Calculated properties

We ran r²SCAN+rVV10 on Rb4Au6Se3S2 in P31m and found that its nearest neighbours (Au–S) is 2.32 Å, its nearest neighbours (Au–Se) is 2.43 Å, its nearest neighbours (Rb–S) is 3.33 Å and its nearest neighbours (Rb–Se) is 3.47 Å.
We ran DFT (r2SCAN) on SrPt2AlSn in P4/nmm and found that its absorption of a small sphere in water (400 to 700 nm) is 31 μm²/μm³ and its absorption of a small sphere in water (700 to 1350 nm) is 5.1 μm²/μm³.